Computed values

Pb8S5SeSn2Te4 (space group Amm2) by PBEsol (remark: doubtful: the cell and its end members may not have kept one structure) => energy relative to the composition-weighted average of Pb4SnSe3Te2 and Pb4SnS3Te2 in their I4mm forms 3.734 meV/atom